Formula & Case & Method & Remark & ΔE$_{B}$(Hf 4f) referenced to the average line position inside the a-HfO$_{2}$ layer without the defect [eV] & Initial-state Hf 4f CLS vs. the mean line of the defect-free a-HfO$_{2}$ interior [eV] & Final-state relaxation component of the hafnium 4f photoemission shift from the average line inside the amorphous HfO$_{2}$ before the defect is introduced [eV] \\
\hline
a-HfO$_{2}$ on a-SiO$_{2}$ & Hf atom (bonded to 5 O at 1.93 to 2.36 Å; 4.0 Å from the defect's centre; 0.7 Å into the amorphous HfO2 from the interface) at an O vacancy with added H (charge +3; 0.9 Å into the amorphous HfO2 from the interface) in a stack & PBEsol ΔSCF on HSE06 geometries & atoms' shifts narrowly missed their lab check; one small model of the interface; includes a wider rearrangement of the stack; atoms move off their sites; the passivant doesn't stay bonded at the defect; the frozen core made Hf's shifts 21% too large in test molecules & 0.94 & 0.73 & 0.21 \\